Simulation summary

Within TASK, NbIrSn [F-43m] (+1.6% biaxial strain in the (001) plane) is found to have a theoretical lowest direct band-gap energy E_dir of 1.408 eV.